Computed values

At the r2SCAN+D3(BJ) level, MgPt3Se8 [R-3m] shows a formation energy of -0.44 eV/atom.

According to EAM (force field), AgAl6 [C2/m] has a volume of 16.6 Å³/atom.

According to GGA-PBEsol, Sr2Sb2O7 weberite ((001)-plane biaxial strain: -2.4%) has a static dielectric constant of 15.5.

At the GGA-PBEsol level, NaLiCoSnO4 [P2/m] shows a bulk modulus of 102 GPa.

According to r2SCAN+D3(BJ)+SOC, ZrTi2AgN [P4/mmm] has a density of states within about 0.2 eV of the Fermi level of 0.786 states/eV per atom.

According to GGA-PBEsol, NiGeO3 [R3c] (remark: not the ground state) has a formation energy of -1.26 eV/atom.

According to r²SCAN, KPd2H [Fd-3m] has a density of 6.104 g/cm³, a mean distance to the nearest neighbour of 2.180 Å, a lattice constant a of 8.196 Å and a mean distance from the K site to its 20 nearest neighbours of 3.458 Å.

At the HISS level, MgLiAgTiSe4 [I-4] shows an elastic Debye temperature of 198.5 K.